Relaxed structures from a DFT study of interstitial Au at the 30° Shockley partial in Si (Fd-3m)

They can include metastable forms and reference structures, such as a clean host or a free molecule. Learned potentials proposed many of the starting structures, and made any amorphous part.

The defect in the perfect supercell (AuSi576, charge +1), relaxed in r2SCAN:
577
Lattice="20.0042 -18.8602 0 20.0042 18.8602 0 0 0 15.3993" pbc="T T T"
Si 20.003 -16.501 0
Si 22.225 -15.718 0
Si 15.558 -13.357 0
Si 22.223 -13.361 0
Si 17.781 -12.572 0
Si 24.445 -12.577 0.002
Si 11.114 -10.215 0
Si 17.779 -10.216 0
Si 24.428 -10.219 0.005
Si 13.336 -9.43 0
Si 20 -9.43 0
Si 26.645 -9.426 0.02
Si 13.336 -7.073 0
Si 20.001 -7.073 -0.001
Si 26.658 -7.068 0.002
Si 8.892 -6.287 0
Si 15.558 -6.287 0
Si 22.222 -6.286 0
Si 28.877 -6.275 0.023
Si 8.891 -3.93 0
Si 15.559 -3.931 0
Si 22.225 -3.928 -0.001
Si 28.886 -3.918 0.002
Si 35.57 -3.918 0.005
Si 4.447 -3.144 0
Si 11.114 -3.145 0
Si 17.781 -3.145 -0.001
Si 24.446 -3.141 0
Si 31.104 -3.119 0.02
Si 4.444 -0.787 0
Si 11.113 -0.788 0
Si 17.783 -0.789 -0.001
Si 24.448 -0.784 0
Si 31.114 -0.765 0.005
Si 37.789 -0.78 0.001
Si 0.003 0.002 0.001
Si 6.667 -0.004 0
Si 13.336 -0.005 0
Si 20.004 -0.001 0
Si 26.67 0.004 0
Si 33.342 0.007 0.002
Si 6.663 2.352 0.001
Si 13.338 2.351 0.001
Si 20.007 2.356 0
Si 26.672 2.361 0
Si 33.341 2.364 0.001
Si 8.887 3.134 0.001
Si 15.562 3.133 0.001
Si 22.228 3.143 0
Si 28.894 3.148 0.001
Si 35.564 3.147 0.001
Si 8.883 5.49 0.004
Si 15.569 5.489 0.002
Si 22.23 5.501 0
Si 28.895 5.504 0
Si 11.112 6.257 0.001
Si 17.788 6.282 0
Si 24.451 6.288 0
Si 31.118 6.289 0
Si 11.088 8.608 0.042
Si 17.797 8.639 0.003
Si 24.454 8.645 0
Si 20.016 9.431 0.001
Si 26.676 9.432 0
Si 13.362 11.824 0.041
Si 20.011 11.788 0.002
Si 26.674 11.789 0
Si 15.587 12.585 0.002
Si 22.232 12.575 0.001
Si 22.229 14.932 0
Si 17.789 15.723 0.001
Si 13.4 9.386 0.108
Si 18.892 -15.716 1.925
Si 18.891 -13.359 1.925
Si 25.557 -13.362 1.926
Si 14.447 -12.572 1.925
Si 21.113 -12.574 1.925
Si 14.446 -10.215 1.925
Si 21.106 -10.217 1.927
Si 27.773 -10.221 1.93
Si 10.004 -9.429 1.924
Si 16.668 -9.43 1.925
Si 23.326 -9.429 1.93
Si 29.991 -9.422 1.946
Si 10.003 -7.072 1.925
Si 16.669 -7.073 1.925
Si 23.33 -7.072 1.926
Si 30 -7.068 1.933
Si 12.225 -6.287 1.925
Si 18.891 -6.288 1.924
Si 25.551 -6.283 1.929
Si 32.217 -6.274 1.946
Si 5.558 -3.929 1.925
Si 12.225 -3.93 1.925
Si 18.892 -3.931 1.924
Si 25.556 -3.926 1.925
Si 32.23 -3.917 1.931
Si 7.78 -3.145 1.925
Si 14.448 -3.146 1.925
Si 21.114 -3.143 1.924
Si 27.777 -3.136 1.929
Si 34.454 -3.137 1.929
Si 1.112 -0.784 1.926
Si 7.779 -0.788 1.925
Si 14.448 -0.789 1.925
Si 21.116 -0.786 1.924
Si 27.781 -0.779 1.926
Si 34.453 -0.78 1.927
Si 3.334 0 1.925
Si 10.002 -0.004 1.925
Si 16.671 -0.006 1.925
Si 23.337 0.001 1.925
Si 30.002 0.011 1.93
Si 36.676 0.004 1.926
Si 3.332 2.357 1.925
Si 10.001 2.352 1.926
Si 16.675 2.351 1.926
Si 23.34 2.358 1.924
Si 30.005 2.367 1.927
Si 36.674 2.361 1.925
Si 5.555 3.141 1.926
Si 12.225 3.132 1.927
Si 18.896 3.14 1.925
Si 25.561 3.146 1.925
Si 32.229 3.148 1.926
Si 12.225 5.489 1.932
Si 18.898 5.497 1.926
Si 25.563 5.503 1.925
Si 32.229 5.504 1.925
Si 7.776 6.282 1.928
Si 14.455 6.254 1.934
Si 21.119 6.286 1.925
Si 27.784 6.289 1.925
Si 21.125 8.643 1.926
Si 27.786 8.646 1.924
Si 16.704 9.434 1.934
Si 23.346 9.431 1.925
Si 16.681 11.792 1.933
Si 23.343 11.788 1.925
Si 18.903 12.577 1.928
Si 25.565 12.575 1.925
Si 18.896 14.934 1.927
Si 21.119 15.719 1.926
Si 14.506 8.603 2.01
Si 20.003 -16.502 3.85
Si 22.226 -15.717 3.85
Si 15.558 -13.357 3.85
Si 22.224 -13.36 3.85
Si 17.78 -12.573 3.85
Si 11.114 -10.214 3.85
Si 13.335 -9.429 3.85
Si 13.335 -7.072 3.85
Si 8.893 -6.286 3.85
Si 15.558 -6.288 3.849
Si 8.891 -3.93 3.85
Si 15.559 -3.931 3.849
Si 22.224 -3.928 3.85
Si 4.447 -3.143 3.85
Si 11.114 -3.146 3.85
Si 17.782 -3.147 3.849
Si 4.446 -0.786 3.85
Si 11.113 -0.789 3.85
Si 17.784 -0.791 3.848
Si 24.448 -0.783 3.85
Si 6.668 -0.001 3.85
Si 13.336 -0.006 3.85
Si 20.005 -0.002 3.849
Si 6.667 2.356 3.85
Si 20.008 2.355 3.849
Si 8.89 3.139 3.85
Si 22.229 3.143 3.849
Si 22.231 5.5 3.85
Si 24.452 6.288 3.85
Si 31.117 6.289 3.85
Si 24.456 8.645 3.849
Si 26.677 9.432 3.849
Si 26.675 11.789 3.85
Si 24.447 -12.575 3.85
Si 17.777 -10.216 3.85
Si 24.442 -10.218 3.85
Si 19.998 -9.43 3.851
Si 26.663 -9.429 3.853
Si 20 -7.073 3.85
Si 26.666 -7.072 3.85
Si 22.221 -6.285 3.851
Si 28.887 -6.281 3.856
Si 28.892 -3.924 3.851
Si 35.566 -3.925 3.852
Si 24.446 -3.141 3.85
Si 31.113 -3.135 3.854
Si 31.117 -0.778 3.851
Si 37.787 -0.783 3.85
Si 0.001 0.002 3.85
Si 26.669 0.005 3.851
Si 33.34 0.005 3.851
Si 13.338 2.35 3.852
Si 26.672 2.361 3.85
Si 33.34 2.362 3.85
Si 15.563 3.128 3.853
Si 28.893 3.149 3.851
Si 35.563 3.146 3.85
Si 8.889 5.496 3.851
Si 15.569 5.483 3.86
Si 28.895 5.505 3.85
Si 11.111 6.281 3.852
Si 17.788 6.282 3.851
Si 11.112 8.638 3.856
Si 17.803 8.64 3.86
Si 13.331 9.434 3.868
Si 20.021 9.432 3.853
Si 13.342 11.792 3.856
Si 20.013 11.789 3.852
Si 15.564 12.579 3.853
Si 22.234 12.576 3.85
Si 22.23 14.932 3.85
Si 17.784 15.72 3.851
Si 18.892 -15.716 5.775
Si 18.891 -13.359 5.774
Si 25.558 -13.361 5.774
Si 14.446 -12.572 5.775
Si 21.113 -12.574 5.774
Si 14.445 -10.215 5.774
Si 21.11 -10.217 5.774
Si 27.778 -10.218 5.774
Si 10.004 -9.429 5.775
Si 16.666 -9.43 5.774
Si 23.331 -9.43 5.774
Si 30 -9.429 5.774
Si 10.003 -7.072 5.775
Si 16.668 -7.073 5.775
Si 23.333 -7.072 5.774
Si 30.005 -7.072 5.775
Si 12.225 -6.287 5.775
Si 18.889 -6.287 5.775
Si 25.555 -6.284 5.774
Si 32.226 -6.281 5.774
Si 5.558 -3.928 5.775
Si 12.225 -3.931 5.775
Si 18.892 -3.93 5.774
Si 25.558 -3.927 5.774
Si 32.229 -3.924 5.774
Si 7.781 -3.144 5.775
Si 14.448 -3.147 5.774
Si 21.113 -3.143 5.774
Si 27.779 -3.138 5.774
Si 34.452 -3.139 5.775
Si 1.112 -0.785 5.775
Si 7.779 -0.787 5.774
Si 14.448 -0.791 5.774
Si 21.115 -0.786 5.774
Si 27.782 -0.781 5.775
Si 34.452 -0.781 5.775
Si 3.335 0 5.774
Si 10.002 -0.003 5.774
Si 16.673 -0.01 5.774
Si 23.337 0.002 5.774
Si 30.004 0.007 5.775
Si 36.675 0.003 5.775
Si 16.678 2.344 5.774
Si 3.333 2.357 5.774
Si 10.002 2.354 5.774
Si 23.339 2.359 5.775
Si 30.005 2.363 5.775
Si 36.674 2.36 5.775
Si 5.555 3.142 5.774
Si 12.225 3.137 5.774
Si 18.897 3.138 5.774
Si 25.561 3.146 5.775
Si 32.228 3.147 5.775
Si 12.226 5.494 5.774
Si 18.9 5.496 5.774
Si 25.562 5.503 5.775
Si 32.228 5.504 5.775
Si 7.776 6.285 5.774
Si 14.448 6.279 5.774
Si 21.121 6.286 5.775
Si 27.784 6.291 5.775
Si 14.459 8.637 5.772
Si 21.131 8.643 5.775
Si 27.786 8.647 5.774
Si 16.679 9.432 5.775
Si 23.35 9.432 5.775
Si 16.677 11.789 5.774
Si 23.344 11.789 5.775
Si 18.899 12.576 5.775
Si 25.565 12.575 5.775
Si 18.896 14.933 5.775
Si 21.118 15.719 5.775
Si 20.003 -16.502 7.699
Si 22.226 -15.717 7.699
Si 15.557 -13.357 7.699
Si 22.224 -13.36 7.699
Si 17.78 -12.573 7.699
Si 24.446 -12.574 7.698
Si 11.113 -10.214 7.7
Si 17.776 -10.216 7.699
Si 24.442 -10.217 7.697
Si 13.335 -9.429 7.7
Si 19.998 -9.43 7.697
Si 26.663 -9.429 7.695
Si 13.335 -7.072 7.7
Si 20 -7.073 7.699
Si 26.666 -7.072 7.698
Si 8.893 -6.287 7.7
Si 15.558 -6.287 7.7
Si 22.221 -6.285 7.698
Si 28.887 -6.281 7.693
Si 8.891 -3.93 7.7
Si 15.559 -3.931 7.7
Si 22.224 -3.928 7.699
Si 28.892 -3.924 7.698
Si 35.566 -3.925 7.697
Si 4.447 -3.142 7.7
Si 11.114 -3.146 7.7
Si 17.782 -3.147 7.7
Si 24.446 -3.141 7.698
Si 31.113 -3.135 7.695
Si 4.446 -0.786 7.699
Si 11.113 -0.789 7.699
Si 17.784 -0.791 7.7
Si 24.448 -0.783 7.699
Si 31.117 -0.778 7.698
Si 37.787 -0.783 7.699
Si 0.001 0.002 7.699
Si 6.668 -0.001 7.699
Si 13.336 -0.006 7.699
Si 20.005 -0.002 7.7
Si 26.669 0.005 7.698
Si 33.34 0.005 7.699
Si 13.338 2.35 7.697
Si 6.667 2.356 7.699
Si 20.007 2.355 7.7
Si 26.672 2.361 7.699
Si 33.34 2.362 7.699
Si 8.89 3.139 7.698
Si 15.564 3.127 7.695
Si 22.229 3.143 7.7
Si 28.893 3.15 7.699
Si 35.562 3.146 7.699
Si 8.888 5.496 7.697
Si 15.57 5.482 7.688
Si 22.23 5.5 7.7
Si 28.895 5.506 7.699
Si 11.111 6.281 7.696
Si 17.788 6.282 7.697
Si 24.452 6.288 7.7
Si 31.117 6.289 7.7
Si 11.111 8.638 7.693
Si 17.803 8.64 7.689
Si 24.456 8.645 7.7
Si 13.331 9.435 7.676
Si 20.021 9.432 7.696
Si 26.677 9.432 7.7
Si 13.342 11.792 7.693
Si 20.012 11.789 7.698
Si 26.675 11.789 7.7
Si 15.564 12.579 7.697
Si 22.234 12.576 7.699
Si 22.229 14.933 7.699
Si 17.784 15.72 7.699
Si 14.508 8.601 9.53
Si 18.892 -15.716 9.624
Si 18.89 -13.359 9.624
Si 25.557 -13.362 9.622
Si 14.447 -12.572 9.624
Si 21.113 -12.574 9.623
Si 14.446 -10.215 9.624
Si 21.106 -10.217 9.622
Si 27.773 -10.221 9.617
Si 10.004 -9.429 9.625
Si 16.668 -9.43 9.624
Si 23.325 -9.429 9.618
Si 29.991 -9.422 9.603
Si 10.003 -7.072 9.625
Si 16.669 -7.073 9.624
Si 23.33 -7.072 9.623
Si 30 -7.068 9.616
Si 12.225 -6.287 9.625
Si 18.891 -6.288 9.624
Si 25.551 -6.283 9.62
Si 32.217 -6.274 9.603
Si 5.558 -3.929 9.624
Si 12.225 -3.93 9.624
Si 18.892 -3.931 9.625
Si 25.556 -3.926 9.623
Si 32.23 -3.917 9.618
Si 7.78 -3.145 9.624
Si 14.448 -3.146 9.624
Si 21.114 -3.143 9.624
Si 27.777 -3.136 9.62
Si 34.454 -3.137 9.621
Si 1.112 -0.784 9.624
Si 7.779 -0.788 9.624
Si 14.448 -0.789 9.624
Si 21.116 -0.786 9.624
Si 27.781 -0.779 9.623
Si 34.453 -0.78 9.623
Si 3.334 0 9.624
Si 10.002 -0.004 9.624
Si 16.671 -0.006 9.624
Si 23.337 0.001 9.624
Si 30.002 0.012 9.618
Si 36.676 0.003 9.624
Si 3.332 2.357 9.623
Si 10.001 2.352 9.622
Si 16.675 2.351 9.623
Si 23.34 2.358 9.625
Si 30.005 2.367 9.623
Si 36.674 2.361 9.624
Si 5.555 3.141 9.623
Si 12.225 3.132 9.622
Si 18.896 3.14 9.624
Si 25.561 3.146 9.625
Si 32.228 3.148 9.624
Si 12.225 5.489 9.616
Si 18.898 5.497 9.623
Si 25.563 5.503 9.625
Si 32.229 5.504 9.624
Si 7.776 6.282 9.62
Si 14.455 6.252 9.613
Si 21.119 6.286 9.624
Si 27.784 6.29 9.625
Si 21.125 8.643 9.623
Si 27.786 8.646 9.625
Si 16.705 9.434 9.614
Si 23.345 9.431 9.624
Si 16.681 11.792 9.617
Si 23.343 11.788 9.624
Si 18.903 12.577 9.622
Si 25.564 12.574 9.624
Si 18.896 14.934 9.623
Si 21.119 15.719 9.624
Si 13.407 9.38 11.432
Si 20.003 -16.501 11.549
Si 22.225 -15.718 11.548
Si 15.558 -13.357 11.549
Si 22.223 -13.361 11.548
Si 17.781 -12.572 11.549
Si 24.445 -12.577 11.546
Si 11.114 -10.215 11.55
Si 17.779 -10.216 11.549
Si 24.428 -10.22 11.542
Si 13.336 -9.429 11.55
Si 20 -9.43 11.549
Si 26.644 -9.426 11.527
Si 13.336 -7.072 11.549
Si 20.001 -7.073 11.549
Si 26.659 -7.068 11.546
Si 8.892 -6.286 11.55
Si 15.558 -6.287 11.549
Si 22.222 -6.285 11.549
Si 28.879 -6.275 11.528
Si 8.891 -3.93 11.549
Si 15.559 -3.931 11.549
Si 22.224 -3.928 11.549
Si 28.886 -3.918 11.547
Si 35.569 -3.918 11.545
Si 4.447 -3.144 11.549
Si 11.114 -3.145 11.549
Si 17.782 -3.146 11.549
Si 24.446 -3.141 11.548
Si 31.104 -3.119 11.529
Si 4.444 -0.787 11.549
Si 11.113 -0.788 11.549
Si 17.783 -0.789 11.549
Si 24.448 -0.783 11.549
Si 31.114 -0.764 11.543
Si 37.788 -0.78 11.548
Si 0.002 0.002 11.549
Si 6.667 -0.004 11.549
Si 13.336 -0.005 11.549
Si 20.004 -0.001 11.549
Si 26.67 0.004 11.549
Si 33.342 0.007 11.547
Si 6.663 2.352 11.548
Si 13.338 2.352 11.547
Si 20.007 2.356 11.549
Si 26.672 2.361 11.549
Si 33.341 2.364 11.549
Si 8.887 3.134 11.548
Si 15.562 3.133 11.548
Si 22.229 3.143 11.549
Si 28.894 3.148 11.549
Si 35.564 3.147 11.549
Si 8.883 5.49 11.544
Si 15.568 5.49 11.546
Si 22.23 5.501 11.549
Si 28.895 5.505 11.549
Si 11.112 6.256 11.548
Si 17.788 6.282 11.549
Si 24.452 6.288 11.55
Si 31.118 6.289 11.55
Si 11.089 8.607 11.506
Si 17.796 8.639 11.546
Si 24.454 8.645 11.55
Si 20.016 9.431 11.548
Si 26.675 9.432 11.55
Si 13.364 11.822 11.506
Si 20.011 11.788 11.548
Si 26.674 11.789 11.55
Si 15.587 12.585 11.549
Si 22.232 12.575 11.549
Si 22.228 14.932 11.549
Si 17.788 15.723 11.549
Si 18.895 -15.713 13.474
Si 18.892 -13.357 13.474
Si 25.544 -13.374 13.473
Si 14.447 -12.572 13.474
Si 21.115 -12.573 13.474
Si 27.669 -10.256 13.473
Si 14.447 -10.215 13.474
Si 21.11 -10.216 13.474
Si 29.87 -9.477 13.477
Si 10.003 -9.429 13.474
Si 16.669 -9.43 13.474
Si 23.331 -9.429 13.473
Si 10.003 -7.072 13.474
Si 16.669 -7.073 13.474
Si 23.332 -7.072 13.474
Si 29.955 -7.037 13.476
Si 12.225 -6.287 13.474
Si 18.891 -6.287 13.474
Si 25.553 -6.282 13.474
Si 32.23 -6.146 13.475
Si 5.557 -3.929 13.474
Si 12.225 -3.93 13.474
Si 18.892 -3.93 13.474
Si 25.556 -3.925 13.474
Si 32.228 -3.811 13.473
Si 7.78 -3.145 13.474
Si 14.448 -3.146 13.474
Si 21.114 -3.143 13.474
Si 27.777 -3.137 13.474
Si 34.475 -3.12 13.475
Si 1.11 -0.786 13.474
Si 7.778 -0.788 13.474
Si 14.448 -0.789 13.474
Si 21.116 -0.786 13.474
Si 27.781 -0.78 13.474
Si 34.459 -0.765 13.475
Si 3.332 -0.003 13.474
Si 10.001 -0.005 13.474
Si 16.671 -0.005 13.474
Si 23.337 0.001 13.474
Si 30.003 0.007 13.474
Si 36.683 0.01 13.475
Si 3.327 2.352 13.474
Si 9.999 2.352 13.474
Si 16.674 2.352 13.474
Si 23.339 2.359 13.474
Si 30.005 2.364 13.474
Si 36.677 2.366 13.474
Si 5.549 3.131 13.474
Si 12.225 3.13 13.474
Si 18.896 3.14 13.474
Si 25.561 3.146 13.474
Si 32.229 3.146 13.474
Si 12.226 5.487 13.474
Si 18.898 5.497 13.474
Si 25.562 5.503 13.474
Si 32.229 5.503 13.474
Si 7.765 6.255 13.473
Si 14.45 6.257 13.474
Si 21.12 6.286 13.474
Si 27.784 6.289 13.474
Si 14.5 8.608 13.471
Si 21.123 8.643 13.474
Si 27.786 8.646 13.474
Si 16.7 9.438 13.475
Si 23.344 9.432 13.475
Au 12.22 10.213 13.46
Si 16.683 11.792 13.475
Si 23.342 11.789 13.474
Si 18.905 12.577 13.474
Si 25.564 12.575 13.474
Si 18.896 14.934 13.474
Si 21.118 15.718 13.474
